First-principles data

1. IrNi$_{2}$GaB in P4/mmm, no. 123: HSEsol lowest optical phonon at the zone centre (negative if imaginary) 78.36 cm⁻¹